Computed values

sinoite (Si2N2O), H_i-V_O pair, charge -2, spin 1/2, about C1 symmetry, nucleus: Si with 1 H at 1.56 Å, 3 N at 1.89 to 2.03 Å and 1 Si at 2.29 Å, with the most spin / DD-PBE0 on HSE06 geometries (remark: the isotropic part lacks core polarization) / ²⁹Si Fermi contact term: -82.9 MHz / anisotropic part b of the silicon-29 hyperfine interaction (where A∥ = a + 2b): -25.9 MHz